Computed values

1. Li2CaSiSe4 in I-42m: DFT (r2SCAN) magnetic moment per atom 0.00 Bohr magnetons per atom
2. MnIr in P-6m2: DFT (r2SCAN) bulk modulus 204 GPa
3. Mg<sub>3</sub>SbN in Pm-3m, (310) facet: r2SCAN+rVV10 surface energy 1.25 J/m2
4. Na6Zn(SO4)4·2H2O in P-1: r2SCAN+rVV10 computed bandgap 5.86 eV
5. Ni<sub>3</sub>Si in P6<sub>3</sub>/mmc: DFT (r2SCAN) magnetic moment per atom 0.00 Bohr magnetons per atom
6. HfNb<sub>6</sub>Mo<sub>2</sub> in C2/m, (110) facet: DFT (r2SCAN) surface energy 2.51 J/m2
7. NaCdAs in P4/nmm: DFT (r2SCAN) formation energy per atom -0.48 eV per atom
8. Ca<sub>2</sub>FeRhO<sub>6</sub> in P2<sub>1</sub>/c: r2SCAN+U magnetic moment per atom 0.00 Bohr magnetons per atom
9. Ag<sub>2</sub>GeO<sub>3</sub> in P2<sub>1</sub>2<sub>1</sub>2<sub>1</sub>: DD-r2SCANH with spin-orbit coupling DD-r2SCANH minimum direct gap minus fundamental gap 0.03 eV
10. Li2CdGeSe4 in I-4: DFT (r2SCAN) formation energy per atom -0.89 eV per atom
11. FeSi-type RuSi in P213: AFQMC on cohesion (with the RPA's size correction) cohesive energy from auxiliary-field quantum Monte Carlo 6.48 eV per atom, ratio of the correlation contribution to the total cohesive energy 74 %
12. H<sub>6</sub>SiC<sub>3</sub>ONF<sub>5</sub> in Pnma: hybrid DFT (HSE06) computed bandgap 7.68 eV